| formula | symmetry | theory | average volume per atom [Å3/atom] |
|---|---|---|---|
| monoclinic Pd3Co5Si8 | Cm, no. 8 | r2SCAN meta-GGA | 12.7 |
| hexagonal hafnium(IV) carbide | P63mc, no. 186 | DFT-LDA | 13.9 |